DFT results

4H hexagonal silver, (0001)-oriented surface, 4.7 Å thin film by DFT-LDA (remark: doubtful: the k-mesh, or the interpolation on it, may be too coarse) -> E_vac − EF 5.04 eV [expt.: Ag (Fm-3m): work function = 4.3 eV (bulk)]
Ru [Fm-3m], (001) surface, 15.2 Å film by GGA-PBEsol -> E_vac − EF 5.09 eV [expt.: Ru (P63/mmc): work function = 5.52 eV ((001) face, macroscopic work function)]
Nb1 S1 Se1 [R3m, No. 160], isolated sheet, 2L by vdW-DF (remark: doubtful) -> E_vac − EF 5.84 eV
Hf2 Pb1 Si1 [Pmn21, No. 31], (1 0 0)-oriented surface, 4.0 Å thin film by GGA-PBE -> E_vac − EF 4.26 eV